DFT results

PBE+D3(BJ) predicts that neutral antisite selenium on the antimony sublattice (site 3 of 3) in In1 Sb3 Se3 Te3 in P1 (pure-element reservoirs, 30-atom supercell) has a defect formation enthalpy ΔH_f of 1.09 eV.
GGA-PBEsol predicts that a neutral F interstitial in SiO2 in P1 (24-atom cell, O-rich) has a defect formation enthalpy ΔH_f of -0.11 eV.
LDA gives a neutral vacant lithium site (site 3 of 3) in layered Li₂MnO₃ (pure-element reservoirs, 36-atom supercell) a defect formation enthalpy ΔH_f of 4.28 eV.
revPBE+D3(BJ) predicts that a neutral vacant zinc site in Se1 Zn1 in I4̄m2 (Se-rich chemical potentials, 32 atoms per supercell, biaxial ε_∥ = -1% in (001)) (remark: doubtful: it includes the strain energy of another functional's geometry) has a defect formation enthalpy ΔH_f of 2.21 eV.
r²SCAN predicts that a neutral vacant sulfur site (site 2 of 3) in S3 Se1 Sn1 Ti1 in P3m1 (pure-element reservoirs, 24-atom supercell) (remark: doubtful: it includes the strain energy of another functional's geometry) has a defect formation enthalpy ΔH_f of 2.79 eV.
WC gives a neutral vacant oxygen site (site 5 of 8) in Ge1 O16 Si3 Sn4 in Imm2 (pure-element reservoirs, 24-atom supercell) (remark: doubtful: it includes the strain energy of another functional's geometry) a defect formation enthalpy ΔH_f of 3.83 eV.
GGA-PBE gives a neutral K vacancy in KInS2 in R-3m (28-atom cell, from the pure elements) a defect formation enthalpy ΔH_f of 3.04 eV.
rev-vdW-DF2 predicts that a neutral W vacancy (site 1 of 4) in W4Se7Te in P3m1 (36-atom cell, from the pure elements) has a defect formation enthalpy ΔH_f of 3.15 eV.
MACE-MPA-0 (machine-learned potential) predicts that a neutral vacant oxygen site (next to 1 Ti) in O6 Pb2 Ti1 Zr1 in P4mm (pure-element reservoirs, 30-atom supercell) has a defect formation enthalpy ΔH_f of 4.88 eV.
GGA-PBEsol gives a neutral vacant silicon site (site 7 of 7) in Ge1 Mo1 Si7 W3 in Cm (pure-element reservoirs, 36-atom supercell) a defect formation enthalpy ΔH_f of 2.92 eV.
rev-vdW-DF2 predicts that a neutral Te vacancy (site 5 of 7) in GeBiSb3Te7 in P3m1 (36-atom cell, from the pure elements) has a defect formation enthalpy ΔH_f of 1.90 eV.
GGA-PBEsol gives a neutral lithium interstitial in rock-salt SnTe in Fm3̄m (32-atom simulation cell, Te-rich chemical potentials) a defect formation enthalpy ΔH_f of -0.21 eV.
WC gives a neutral hydrogen interstitial in O3 Y2 in R3̄c (30-atom simulation cell, O-rich chemical potentials) (remark: doubtful: it includes the strain energy of another functional's geometry) a defect formation enthalpy ΔH_f of 2.17 eV.
SevenNet-0 (machine-learned potential) gives a neutral Hg vacancy in Mg5Hg3 in P63/mcm (32-atom cell, Hg-rich) a defect formation enthalpy ΔH_f of 0.85 eV.
PET-OMat-S (machine-learned potential) gives a neutral vacant lanthanum site in CaCu5-type LaNi₅ (36-atom simulation cell, La-rich chemical potentials) a defect formation enthalpy ΔH_f of 4.51 eV.
MACE-MPA-0 (machine-learned potential) predicts that a neutral vacant oxygen site (site 2 of 6) in Al1 Ga1 O3 in P1 (pure-element reservoirs, 30-atom supercell) has a defect formation enthalpy ΔH_f of 6.97 eV.